4H-zinc sulphide, P = 2.5 GPa by HSE12s → calculated VBM–CBM gap 3.75 eV [measured: ZnS (4H, P63mc) at ambient pressure: band gap 3.85 eV]
hexagonal GaZn$_2$Cu (P6$_3$/mmc), with the lattice vectors of RhZn$_2$Ga by r²SCAN+SOC → calculated VBM–CBM gap 0.00 eV
rhombohedral Ga$_2$Se$_2$Te (R$\bar{3}$m), +0.5% (0001) biaxial strain by DFT-LDA → calculated VBM–CBM gap 0.00 eV
cubic ZrCa$_6$Se$_8$ (Fm$\bar{3}$m), P = 4 GPa by WC → calculated VBM–CBM gap 1.41 eV